DFT results

Calculations on a GaS/PtSSe van der Waals heterostructure with GaS below and PtSSe above, AbbA CbA stacked, PtSSe sequence S-Pt-Se from the bottom (stacking order: bottom → top, anions: uppercase, in-plane lattices: strained to match) with DFT (LDA) (remark: not checked against measurements) yield a relative stacking energy (AbbA BaC set to zero) of -19.54 meV per unit cell, a d_int (distance between the layers' facing atomic planes) of 2.642 Å, a ΔV (top vacuum − bottom vacuum) of 364.4 mV, an interlayer shear frequency ωS in the rigid-layer model of 25.5 cm-1 and a rigid-layer breathing mode frequency of 27.7 cm-1.